Calculated properties

| compound | symmetry | case | method | result |
|---|---|---|---|---|
| BaSn₂ intermetallic | P-3m1 | p-type transport | HSE06 with spin–orbit coupling | absolute Seebeck coefficient S(T = 300 K) at doping level N = 1e+18 cm⁻³ 69 μV/K; absolute Seebeck coefficient S(T = 300 K) at doping level N = 1e+19 cm⁻³ 88 μV/K; absolute Seebeck coefficient S(T = 300 K) at doping level N = 1e+20 cm⁻³ 43 μV/K |
| CdP2 | Pna21 | - | DFT (r2SCAN) | static k value 11 |